HSEsol predicts that Ca2SnPb3Te6 (space group No. 5) (remark: doubtful: it includes the strain energy of another functional's geometry) has an energy of mixing ΔE_mix (reference states: CaPb2Te3 and CaSn2Te3, both in space group Immm) of 1.037 meV/atom.